Computed values

r2SCAN+rVV10 gives ZnMe2 adsorbed on bare Ru(0001) (coverage 0.99 per nm², intact) (remark: at best metastable, as a reacted form is lower in r2SCAN+rVV10) a deformation energy of the surface of 0.13 eV, a deformation energy of the adsorbate of 0.46 eV, an interaction energy of the deformed adsorbate and surface of -2.07 eV and a nonlocal dispersion term of the adsorption energy of -0.49 eV.

r2SCAN+rVV10 gives atomic F adsorbed on Si0.5Ge0.5(100)-(2×1), with one Cl on each dimer atom (coverage 0.82 per nm²) (remark: one random arrangement of the alloy; a bond of the surface opens) a deformation energy of the surface of 2.09 eV, an interaction energy of the deformed adsorbate and surface of -6.13 eV, a nonlocal dispersion term of the adsorption energy of -0.09 eV, a zero-point energy change on adsorption of 0.06 eV and a highest harmonic wavenumber of the adsorbate of 825 cm-1.

r2SCAN+rVV10 predicts that GaMe adsorbed on α-cristobalite SiO2(101) with 4.9 single silanols per nm² (adsorbed without dissociation, 0.61/nm²) (remark: at best metastable, as a reacted form is lower in r2SCAN+rVV10) has a deformation energy of the surface of 0.17 eV, a deformation energy of the adsorbate of 0.00 eV, an interaction energy of the deformed adsorbate and surface of -0.92 eV, a nonlocal dispersion term of the adsorption energy of -0.17 eV, a zero-point energy change on adsorption of 0.06 eV and a highest harmonic wavenumber of the adsorbate of 3073 cm-1.

r2SCAN+rVV10 predicts that Ta(NtBu)(NEt2)3 adsorbed on bare monoclinic ZrO2(-111) (adsorbed without dissociation, 0.56/nm²) (remark: at best metastable, as a reacted form is lower in r2SCAN+rVV10) has a deformation energy of the surface of 1.32 eV, a deformation energy of the adsorbate of 3.08 eV, an interaction energy of the deformed adsorbate and surface of -7.28 eV and a nonlocal dispersion term of the adsorption energy of -1.50 eV.

r2SCAN+rVV10 predicts that aniline inhibitor adsorbed on uncovered Al(111) (adsorbed without dissociation, 0.91/nm²) has a deformation energy of the surface of 0.07 eV, a deformation energy of the adsorbate of 0.04 eV, an interaction energy of the deformed adsorbate and surface of -1.02 eV and a nonlocal dispersion term of the adsorption energy of -0.38 eV.

r2SCAN+rVV10 predicts that atomic H adsorbed on Ge(100)-(2×1), with one H on each dimer atom (θ = 0.78 nm⁻²) (remark: at best metastable, as a reacted form is lower in r2SCAN+rVV10; a bond of the surface opens) has a deformation energy of the surface of 1.99 eV, an interaction energy of the deformed adsorbate and surface of -3.34 eV, a nonlocal dispersion term of the adsorption energy of -0.02 eV, a zero-point energy change on adsorption of 0.20 eV and a highest harmonic wavenumber of the adsorbate of 2046 cm-1.

r2SCAN+rVV10 gives CO2 on chlorinated monoclinic HfO2(-111) with 2.3 singly coordinated (terminal) and 6.9 bridging Cl per nm² (adsorbed without dissociation, 0.76/nm²) a deformation energy of the surface of 0.00 eV, a deformation energy of the adsorbate of 0.00 eV, an interaction energy of the deformed adsorbate and surface of -0.24 eV, a nonlocal dispersion term of the adsorption energy of -0.13 eV, a zero-point energy change on adsorption of 0.02 eV and a highest harmonic wavenumber of the adsorbate of 2407 cm-1.

r2SCAN+rVV10 gives tricarbonyl(2,3-dimethylbutadiene)ruthenium adsorbed on bare TiN(100) (adsorbed without dissociation, 0.86/nm²) a deformation energy of the surface of 1.55 eV, a deformation energy of the adsorbate of 1.60 eV, an interaction energy of the deformed adsorbate and surface of -4.93 eV and a nonlocal dispersion term of the adsorption energy of -0.81 eV.

r2SCAN+rVV10 gives adsorbed H2O2 on bare Rh(111) (adsorbed without dissociation, 1.01/nm²) (remark: at best metastable, as a reacted form is lower in r2SCAN+rVV10) a deformation energy of the surface of 0.03 eV, a deformation energy of the adsorbate of 0.02 eV, an interaction energy of the deformed adsorbate and surface of -0.84 eV, a nonlocal dispersion term of the adsorption energy of -0.21 eV, a zero-point energy change on adsorption of 0.02 eV and a highest harmonic wavenumber of the adsorbate of 3614 cm-1.

r2SCAN+rVV10 gives H2S adsorbed on amorphous Si3N4 (NH2: 4.3 nm⁻², NH: 4.3 nm⁻²) (adsorbed without dissociation, 0.86/nm²) (remark: one small patch, and a learned potential made the glass; the surface is metastable, as it has a lower form) a deformation energy of the surface of 0.04 eV, a deformation energy of the adsorbate of 0.03 eV, an interaction energy of the deformed adsorbate and surface of -0.60 eV, a nonlocal dispersion term of the adsorption energy of -0.17 eV, a zero-point energy change on adsorption of 0.05 eV and a highest harmonic wavenumber of the adsorbate of 2659 cm-1.

r2SCAN+rVV10 predicts that GeH4 adsorbed on F-terminated Si(100)-(2×1) with one F per dimer atom (adsorbed without dissociation, 0.85/nm²) has a deformation energy of the surface of 0.02 eV, a deformation energy of the adsorbate of 0.00 eV, an interaction energy of the deformed adsorbate and surface of -0.26 eV, a nonlocal dispersion term of the adsorption energy of -0.16 eV, a zero-point energy change on adsorption of 0.04 eV and a highest harmonic wavenumber of the adsorbate of 2189 cm-1.

r2SCAN+rVV10 predicts that SiH2I2 adsorbed on bare α-Al2O3(0001) (coverage 0.73 per nm², intact) (remark: at best metastable, as a reacted form is lower in r2SCAN+rVV10) has a deformation energy of the surface of 1.71 eV, a deformation energy of the adsorbate of 2.27 eV, an interaction energy of the deformed adsorbate and surface of -5.41 eV, a nonlocal dispersion term of the adsorption energy of -0.43 eV, a zero-point energy change on adsorption of 0.06 eV and a highest harmonic wavenumber of the adsorbate of 1820 cm-1.

r2SCAN+rVV10 predicts that adsorbed OH on bare Ir(111) (adsorbed without dissociation, 0.98/nm²) has a deformation energy of the surface of 0.14 eV, a deformation energy of the adsorbate of 0.00 eV, an interaction energy of the deformed adsorbate and surface of -2.85 eV, a nonlocal dispersion term of the adsorption energy of -0.15 eV, a zero-point energy change on adsorption of 0.14 eV and a highest harmonic wavenumber of the adsorbate of 3664 cm-1.

r2SCAN+rVV10 predicts that acetone adsorbed on W(110), with half a layer of O in threefold hollows (2×1) (adsorbed without dissociation, 0.88/nm²) has a deformation energy of the surface of 0.11 eV, a deformation energy of the adsorbate of 0.16 eV, an interaction energy of the deformed adsorbate and surface of -1.52 eV and a nonlocal dispersion term of the adsorption energy of -0.40 eV.

r2SCAN+rVV10 predicts that dicobalt hexacarbonyl tert-butylacetylene adsorbed on bare bixbyite Y2O3(111) (adsorbed without dissociation, 0.52/nm²) has a deformation energy of the surface of 1.53 eV, a deformation energy of the adsorbate of 2.07 eV, an interaction energy of the deformed adsorbate and surface of -6.51 eV and a nonlocal dispersion term of the adsorption energy of -0.97 eV.

r2SCAN+rVV10 gives GaEt3 adsorbed on bare Ti(0001) (adsorbed without dissociation, 0.84/nm²) (remark: the slab's magnetism is unchecked; the slab's magnetism is probably much exaggerated; at best metastable, as a reacted form is lower in r2SCAN+rVV10) a deformation energy of the surface of 0.74 eV, a deformation energy of the adsorbate of 1.99 eV, an interaction energy of the deformed adsorbate and surface of -5.08 eV and a nonlocal dispersion term of the adsorption energy of -0.61 eV.

r2SCAN+rVV10 predicts that CH4/InP(110), clean surface (adsorbed without dissociation, 0.68/nm²) has a deformation energy of the surface of 0.00 eV, a deformation energy of the adsorbate of 0.01 eV, an interaction energy of the deformed adsorbate and surface of -0.24 eV, a nonlocal dispersion term of the adsorption energy of -0.12 eV, a zero-point energy change on adsorption of 0.02 eV and a highest harmonic wavenumber of the adsorbate of 3131 cm-1.

r2SCAN+rVV10 predicts that O3 adsorbate on non-crystalline InGaZnO4 with an areal density of 6.9 OH groups per nm² (adsorbed without dissociation, 0.86/nm²) (remark: one small patch, and a learned potential made the glass; the surface is metastable, as it has a lower form; a bond of the surface opens) has a deformation energy of the surface of 2.72 eV, a deformation energy of the adsorbate of 0.95 eV, an interaction energy of the deformed adsorbate and surface of -4.52 eV, a nonlocal dispersion term of the adsorption energy of -0.23 eV, a zero-point energy change on adsorption of 0.05 eV and a highest harmonic wavenumber of the adsorbate of 940 cm-1.